DFT results

PBEsol gives the (010) surface of TiMoSi2 (space group P-6m2) (7.3 Å film) a ⟨d$_{NN}$⟩ of 2.508 Å, a vertical distance between the film's topmost and bottommost nuclei of 5.767 Å and a shortest interatomic distance d$_{min}$ of 2.463 Å.
PBEsol gives Ge$_{2}$SiN$_{4}$ (010) (space group P2$_{1}$/m) (6.0 Å film) an E$_{vac}$ − E$_{VBM}$ of 6.2 eV.
PET-OMat-S (machine-learned potential) predicts that Cd$_{2}$MgSeTe$_{2}$ (11-20) (space group P3m1) (9.1 Å film) has a surface energy per unit area of 0.2 J m-2.
PBE predicts that a neutral Hf vacancy (3-fold site) in η-Hf3N2 (space group R-3m) (35-atom cell) has a mean outward displacement of first-shell atoms from the defect site of 0.081 Å and a maximum host-atom displacement of 0.082 Å.